First-principles data

When Nd3Si2O8Cl (C2/c) is calculated with r2SCAN meta-GGA, the bulk modulus is 118 GPa.
When Rb6MoP4 (P63mc) is calculated with r²SCAN+rVV10, the effective hole mass parallel to the ab plane is 1.7 m_0 and the hole effective mass along the c axis is 2.4 m_0.